- (2×1) Si(100) with Br on every dimer atom, one each, after 1.7 nm⁻² of the Br is displaced by F, surface unit cell of 1.18 nm²: r2SCAN+rVV10 mean Bader charge before the modification (surface Si bonded to 1 F of the added atoms) 0.64 e, mean Bader charge after the modification (surface Si bonded to 1 F of the added atoms) 0.91 e, mean length of the intact back bonds to Si before the modification (surface Si bonded to 1 F of the added atoms) 2.375 Å, mean length of the intact back bonds to Si after the modification (surface Si bonded to 1 F of the added atoms) 2.373 Å
- amorphous InGaZnO4 slab bearing 6.9 OH per square nanometer of surface, band of the W-F stretch of F bonded to W (mixed with the W-O stretch of OH bonded to Ga and W; skeletal bend at W bonded to five F and two O; the 3rd highest in wavenumber of 3 such; one mode per cell) at the reacting site before the step O-WF5* + H2O → O-WF4(OH)* + HF (earlier: WF6 binds at O-H and loses F as HF), 1.2 nm² supercell: DFT (PBEsol) (remark: such values missed their lab check in r2SCAN+rVV10; one small patch, and a learned potential made the glass) harmonic wavenumber 472 cm-1
- amorphous phase of In-Ga-Zn-O with 1:2:1 cation stoichiometry, Ga atom (bonded to 4 O; 3.07 Å from the defect) at an O vacancy (charge 0; the missing O was bonded to 1 In and 2 Ga; nearest metals Ga at 1.6 Å, Ga at 1.6 Å, In at 2.9 Å, Ga at 3.1 Å and Zn at 3.1 Å): DFT (r2SCAN) (remark: such values missed their lab check; a learned potential made the glass) quadrupole coupling C_Q of ⁷¹Ga 17.0 MHz, field-gradient asymmetry η 0.89
- polar orthorhombic hafnium oxide (No. 29), Al-Al pair (Al_Hf–Al_Hf), charge -1, spin 1/2, about C1 symmetry, nucleus: Al with 6 O at 1.86 to 2.03 Å, part of the defect, 1.86 Å from the atom with the most spin: r2SCAN on HSE06 geometries (remark: this charge is never the stable one; the electron may be partly the host's own; the isotropic part lacks core polarization) isotropic ²⁷Al hyperfine coupling a -28.4 MHz, axial ²⁷Al hyperfine coupling b (A∥ = a + 2b) 1.12 MHz